Within scalar-relativistic Hartree-Fock, a single gas-phase pair of neutral Se and Y atoms (lowest potential curve found, separated-atom asymptote set to zero) (remark: not checked against measurements) is found to have an E_int at R = 0.7 Å of 651.3 eV, an E_int at R = 0.8 Å of 401.7 eV, an E_int at R = 0.9 Å of 261.5 eV, an E_int at R = 1 Å of 174.2 eV, an E_int at R = 1.1 Å of 117.0 eV and an E_int at R = 1.2 Å of 79.02 eV.
a single gas-phase pair of neutral S and Re atoms (lowest potential curve found, separated-atom asymptote set to zero) was studied in scalar-relativistic r²SCAN (remark: not checked against measurements), where its E_int at R = 0.25 Å equals 11047.5 eV, its E_int at R = 0.3 Å equals 7040.2 eV, its E_int at R = 0.35 Å equals 4711.6 eV, its E_int at R = 0.4 Å equals 3265.7 eV, its E_int at R = 0.45 Å equals 2305.4 eV and its E_int at R = 0.5 Å equals 1655.4 eV.
Within scalar-relativistic PBE0, a single gas-phase pair of neutral F and Xe atoms (lowest potential curve found, separated-atom asymptote set to zero) (remark: not checked against measurements) is found to have an E_int at R = 0.5 Å of 949.9 eV, an E_int at R = 0.6 Å of 545.5 eV, an E_int at R = 0.7 Å of 335.1 eV, an E_int at R = 0.8 Å of 211.3 eV, an E_int at R = 0.9 Å of 130.8 eV and an E_int at R = 1 Å of 79.68 eV.
Within scalar-relativistic PBE0, a single gas-phase pair of neutral Be and Rb atoms (lowest potential curve found, separated-atom asymptote set to zero) (remark: not checked against measurements) is found to have an E_int at R = 0.35 Å of 933.2 eV, an E_int at R = 0.4 Å of 675.1 eV, an E_int at R = 0.45 Å of 494.8 eV, an E_int at R = 0.5 Å of 369.6 eV, an E_int at R = 0.6 Å of 219.6 eV and an E_int at R = 0.7 Å of 140.8 eV.
Within scalar-relativistic MP2, a single gas-phase pair of neutral P and I atoms (lowest potential curve found, separated-atom asymptote set to zero) (remark: not checked against measurements) is found to have an E_int at R = 1 Å of 144.5 eV, an E_int at R = 1.1 Å of 99.31 eV, an E_int at R = 1.2 Å of 68.32 eV, an E_int at R = 1.3 Å of 46.26 eV, an E_int at R = 1.4 Å of 30.49 eV and an E_int at R = 1.5 Å of 19.37 eV.
an isolated pair of neutral Ge and W atoms (lowest electronic state found, relative to the separate atoms) was studied in scalar-relativistic ωB97M-V (remark: not checked against measurements), where its E_int at R = 0.35 Å equals 8194.7 eV, its E_int at R = 0.4 Å equals 5551.6 eV, its E_int at R = 0.45 Å equals 3897.4 eV, its E_int at R = 0.5 Å equals 2802.8 eV, its E_int at R = 0.6 Å equals 1480.5 eV and its E_int at R = 0.7 Å equals 809.3 eV.
Within scalar-relativistic MP2, a single gas-phase pair of neutral Mg and Co atoms (lowest potential curve found, separated-atom asymptote set to zero) (remark: not checked against measurements) is found to have an E_int at R = 0.15 Å of 10957.3 eV, an E_int at R = 0.2 Å of 6249.5 eV, an E_int at R = 0.25 Å of 3967.8 eV, an E_int at R = 0.3 Å of 2644.4 eV, an E_int at R = 0.35 Å of 1776.0 eV and an E_int at R = 0.4 Å of 1228.1 eV.
a single gas-phase pair of neutral Y and Hf atoms (lowest potential curve found, separated-atom asymptote set to zero) was studied in scalar-relativistic LDA (remark: not checked against measurements; lacks spin-orbit coupling, which matters here), where its E_int at R = 1.8 Å equals 3.216 eV, its E_int at R = 2 Å equals -0.723 eV, its E_int at R = 2.2 Å equals -2.221 eV and its E_int at R = 2.4 Å equals -2.540 eV.
an isolated pair of neutral Sc and Nb atoms (lowest electronic state found, relative to the separate atoms) was studied in scalar-relativistic CCSD(T) (remark: not checked against measurements), where its E_int at R = 0.9 Å equals 187.6 eV, its E_int at R = 1 Å equals 118.2 eV, its E_int at R = 1.1 Å equals 74.53 eV, its E_int at R = 1.2 Å equals 46.80 eV, its E_int at R = 1.3 Å equals 28.68 eV and its E_int at R = 1.4 Å equals 16.84 eV.
Within scalar-relativistic Hartree-Fock, a single gas-phase pair of neutral Pd and Pt atoms (lowest potential curve found, separated-atom asymptote set to zero) (remark: not checked against measurements) is found to have an E_int at R = 0.9 Å of 433.4 eV and an E_int at R = 1 Å of 265.5 eV.
Within scalar-relativistic r²SCAN, a single gas-phase pair of neutral Al and Cd atoms (lowest potential curve found, separated-atom asymptote set to zero) (remark: not checked against measurements) is found to have an E_int at R = 1.1 Å of 66.65 eV, an E_int at R = 1.2 Å of 43.35 eV, an E_int at R = 1.3 Å of 28.87 eV, an E_int at R = 1.4 Å of 19.62 eV, an E_int at R = 1.5 Å of 13.52 eV and an E_int at R = 1.6 Å of 9.342 eV.
a single gas-phase pair of neutral Ne and Sb atoms (lowest potential curve found, separated-atom asymptote set to zero) was studied in scalar-relativistic ωB97M-V (remark: not checked against measurements), where its E_int at R = 1.8 Å equals 3.831 eV, its E_int at R = 2 Å equals 2.406 eV, its E_int at R = 2.2 Å equals 1.384 eV, its E_int at R = 2.4 Å equals 0.756 eV, its E_int at R = 2.6 Å equals 0.405 eV and its E_int at R = 2.8 Å equals 0.212 eV.